1. clean bixbyite-type In2O3(111), etch step CF3I(g) → CF3 (on 1 O) + I (on 3 In) (CF3I breaking its C-I bond), 1.78 nm² supercell: HSE06-D3(BJ)//r²SCAN+rVV10 (remark: not checked against measurements) E_act (adsorbed reactants → TS) 1.56 eV, transition-state energy relative to the separated reactants 0.71 eV, E_a,rev 4.54 eV, E_a,overall (largest value of later-state energy minus earlier-state energy) 1.56 eV
2. H-covered Ge(001)-2×1, reaction BCl3(g) + H* → BCl2* + HCl(g) (exchange with a surface group; the two bonds swap partners) at a surface Sn atom next to Ge, 2.56 nm² cell: HSE06-D3(BJ)//r²SCAN+rVV10 (remark: not checked against measurements) barrier height referenced to the adsorbed state 1.50 eV, transition-state energy relative to the separated reactants 0.97 eV, reverse activation barrier measured from the adsorbed final state 0.76 eV, E_a,overall incl. desorption (largest energy increase from any state to a later one) 1.50 eV
3. vitreous Hf2Si2O5N2, reaction Si-N + HCl → Si-Cl + H-N of one molecule with one Si-N bond, for one 1.7 Å bond between the attacked Si (bound to 3 O, 1 N) and the leaving N (bound to 2 Si, 2 Hf, at 88°, 121° and 142° to the bond), selected for a low-energy transition state: r²SCAN on r²SCAN+rVV10 geometries (remark: barely checked against measurements; a learned potential made the glass; probably about 0.2 eV too low, to judge by coupled cluster on molecules; the search is unsure in glasses with a metal; the highest of 2 saddles; includes the molecule's move from another atom, where it may react more easily; the attacked bond doesn't fully break) transition-state energy above the molecule's lowest state beside the bond 0.55 eV
4. (101)-oriented alpha-cristobalite SiO2 with a silanol number of 4.9 OH/nm2 (all single silanols), reaction O-WF3(OH)2* + H2O → O-WF2(OH)3* + HF (co-reactant's ligand exchange; following O-H* + WF6 → O-WF5* + HF and then O-WF5* + H2O → O-WF4(OH)* + HF and then O-WF4(OH)* + H2O → O-WF3(OH)2* + HF; the grafted W is bonded to one O of the surface), 1.63 nm² surface cell: HSE06-D3(BJ)//r²SCAN+rVV10 (remark: r2SCAN+rVV10 missed its lab check on barriers; a higher saddle may lie on the way) E_act (adsorbed reactants → TS) 1.19 eV, transition-state energy relative to the separated reactants 0.37 eV, E(TS) − E(adsorbed products) 0.54 eV, overall ΔE‡ including the desorption step (greatest rise from any state to any that follows it) 1.20 eV
5. otherwise H-saturated Ge(110), reaction SiF4(g) → SiF3* + F* (dissociative adsorption) at two bonded surface atoms (bare Ge and bare Ge), surface cell area 1.36 nm²: HSE06-D3(BJ)//r²SCAN+rVV10 with a ωB97M-V cluster correction (remark: r2SCAN+rVV10 missed its lab check on barriers; a higher saddle may lie on the way) barrier height referenced to the adsorbed state 0.78 eV, transition-state energy relative to the separated reactants 0.50 eV, E_a,rev 1.12 eV, overall kinetic barrier (largest cumulative energy climb between any state and a later one) 0.78 eV
6. otherwise uncovered (10-10) surface of AlN, reaction GeH4(g) + NH2* → NH(GeH3)* + H2(g) (exchange with a surface group; the molecule's Ge atom gives one of its own H atoms to the leaving group, and takes the surface's) at a surface Al atom, with an H-terminated N neighbour, 1.23 nm² supercell: HSE06-D3(BJ)//r²SCAN+rVV10 (remark: not checked against measurements; a lower path may exist; the reference surface relaxed to a lower form; the surface rearranged as it relaxed) barrier height with respect to an intermediate 3.58 eV, transition-state energy relative to the separated reactants 2.27 eV, reverse activation barrier measured from the adsorbed final state 2.40 eV
7. β-phase Si3N4(0001) at coverages of 6.0 NH2 nm⁻² and 6.0 NH nm⁻², reaction N-H* + Y(MeCp)3 → N-Y(MeCp)2* + MeCpH (first ligand exchange), 1.50 nm² surface cell: r²SCAN+rVV10 (remark: this method missed its lab check on barriers) E_act (adsorbed reactants → TS) 1.73 eV, transition-state energy relative to the separated reactants 0.62 eV, E(TS) − E(adsorbed products) 0.69 eV, overall ΔE‡ including the desorption step (greatest rise from any state to any that follows it) 1.73 eV
8. fully OH-capped Si(111) (1:1 ratio of OH to top-layer Si), etch step (*Si)3Si(OH) + HF(g) + H2O(g) → (*Si)2SiF(OH) + *SiH + H2O(g) (HF breaking the Si-Si back bond, with H2O as the proton's relay), 1.15 nm² supercell: rev-vdW-DF2//r²SCAN+rVV10 (remark: r2SCAN+rVV10 missed its lab check on barriers; a higher saddle may lie on the way) E_act (adsorbed reactants → TS) 1.91 eV, transition-state energy relative to the separated reactants 0.20 eV, E(TS) − E(adsorbed products) 1.44 eV